r2SCAN+U run on Li₄Mn₈Fe₃AlO₁₆ (Pmmm) finished: E_f = -2.1 eV atom⁻¹
r2SCAN run on FeNi₂Au (Cmcm) finished: energy above the convex hull of competing phases = 20 meV/atom, DOS at EF = 0.53 per eV per atom